Simulation summary

With RPBE, we obtain for hydrogen atom bound to the bare niobium(110) surface (0.81 adsorbates per nm²) a shortest bond from adsorbate H to surface Nb of 2.04 Å. With r²SCAN+rVV10, we obtain for RuAl(110) + 8.0 O/nm² (adsorbed on the bare surface) (1.00 nm² slab cell) (remark: a rebuilt layer, which a real surface needn't reach; r2SCAN+rVV10's magnetism here may be an artefact) a mean Bader charge (added O bonded to 2 Al and 1 Ru) of -1.57 e, a mean O-Al bond length (added O bonded to 2 Al and 1 Ru) of 1.730 Å and a mean O-Ru bond length (added O bonded to 2 Al and 1 Ru) of 2.171 Å. Calculations on a single Cu adatom on W(110) with Au in a quarter of its top layer with transition-state theory on r²SCAN+rVV10 (remark: not checked against measurements; the added element's arrangement is assumed) yield a rate per path of hopping in the easiest direction (25 °C) of 30 s⁻¹, a rate per path of hopping in the easiest direction (100 °C) of 4600 s⁻¹, a rate per path of hopping in the easiest direction (250 °C) of 1.4e+06 s⁻¹ and a rate per path of hopping in the easiest direction (400 °C) of 3.3e+07 s⁻¹. Calculations on the aqueous cleavage of the Si-Si bond of SiH3-SiH3 (a cluster model of silicon) by water (helped by F⁻) (plus 3 explicit H2O, etchant conc. 1 M, proceeding associatively on a path other than the lowest found) with PBE0-D3(BJ)/SMD//B3LYP-D4 (remark: this method missed its lab check) yield a Gibbs energy barrier at 25 °C (largest rise from the reactants or any minimum reached first) of 100.5 kJ/mol. Calculations on monoclinic (P21/c) HfO2 with Nb on 12.5% of the cation sites and N on 6.25% of the anion sites (stress-free, one quasi-random Hf28Nb4O60N4 cell) with r²SCAN+rVV10 yield an effective coordination number of N of 3.7 and a mean bond length of N of 2.108 Å. Calculations on the Co(CH2CHCH2)(CO)3/AlH3(N(CH3)3) thermal ALD process for CoAl on Al/Co-terminated CoAl(110) (doses: 10 Pa for 2 s then 100 Pa for 10 s, with 5 s purges) with a mean-field microkinetic model on optB88-vdW//rev-vdW-DF2 (worse than guessing on published processes) (remark: this model missed its lab check; growth from the precursor alone may be false; the model has no sink for the precursor's carbon, so any that stays limits growth; unlimited, CVD-like growth from an endless supply of gas, off the film's composition, with solid C favoured; the co-reactant alone keeps depositing its own metal) yield a net Al growth per cycle (200 °C) of 220000 atoms/nm², a net Co growth per cycle (200 °C) of 2.1 atoms/nm², a net Al growth per cycle (300 °C) of 5.8e+06 atoms/nm², a net Co growth per cycle (300 °C) of 2.4 atoms/nm², a net Al growth per cycle (400 °C) of 1.1e+07 atoms/nm² and a net Co growth per cycle (400 °C) of 2.6 atoms/nm². Calculations on a defect pair of phosphorus incorporated on the silicon sublattice and an interstitial hydrogen atom in beta-trisilicon tetranitride (net spin moment: 1 μB for charge -1, 0 μB for charge -2) with DD-r²SCAN (remark: it has rearranged away from the named sites; one charge is never the lowest (negative U); such values missed their lab check) yield a vertical emission energy if radiative (electron capture at charge -1) of 0.93 eV, a vertical photoionization energy (electron release from charge -2) of 3.53 eV, a vertical emission energy if radiative (hole capture at charge -2) of 3.42 eV and a vertical photoionization energy (hole release from charge -1) of 6.02 eV. With r²SCAN+rVV10//rev-vdW-DF2, we obtain for CH3CH(CH3)NCHCNC(CH2)CH3 on Ni-terminated δ-Ni2Si(100), indexed with b < a < c (remark: the same calculation in rev-vdW-DF2 missed its lab check) a formation energy (against CH4(g), NH3(g) and H2(g)) of 8.03 eV. Calculations on missing O atom near the interface of amorphous Hf0.5Zr0.5O2 with amorphous SiO2 (2.7 Å deep in the a-Hf0.5Zr0.5O2 layer measured from interface 1, bonded to 2 Hf and 1 Zr) with TASK (remark: one site in one model; a metastable level in HSE06; includes a wider rearrangement of the stack; not converged with the cell's size; the same calculation in HSE06 missed its lab check) yield a transition level above valence band of amorphous Hf0.5Zr0.5O2 (+1/0) of 3.95 eV. Calculations on a Cl atom (bonded to Al; accepting 2 H bonds from O) of intact adsorbed AlMe2Cl on hydroxylated α-Al2O3(0001), with 15.3 bridging OH per nm² (coverage 0.73 per nm²) with r²SCAN+rVV10 yield a bond length Cl-Al of 2.23 Å, a shortest hydrogen-bond length from H to its acceptor (accepted from O) of 2.23 Å and a height above the adsorbate-free surface's top heavy atom of 2.7 Å. With r²SCAN+rVV10, we obtain for SiMe3(OH) adsorbed on bare TiN(100) (intact molecule, surface coverage 0.86 nm^-2) (remark: this method missed its lab check) an adsorption energy (negative if bound) of -1.06 eV. Calculations on the reactant complex of the gas-phase reaction C6H5NH2 + SiCl(OSiH3)3 → HCl + Si(OSiH3)3(NHC6H5) (singlet; second reactant: a molecular model of a chloride; surface modeled: silica) with ωB97M-V//ωB97X-D3(BJ) (remark: not checked against measurements) yield an enthalpy at 298 K relative to the separated reactants of -29.8 kJ/mol.